First-principles data

ωB97M-V//PBE0-D3(BJ) predicts that the gas-phase reaction SnCl3(NHEt) → SnHCl3 + HN=CHMe (remark: not checked against measurements) has an enthalpy of activation at 298 K (one step) of 226.0 kJ mol⁻¹, a Gibbs free energy of activation at 298 K and 1 bar (one step) of 227 kJ mol⁻¹, a Gibbs free energy of activation at 500 K and 1 bar (one step) of 228 kJ mol⁻¹ and a Gibbs free energy of activation at 700 K and 1 bar (one step) of 228 kJ mol⁻¹.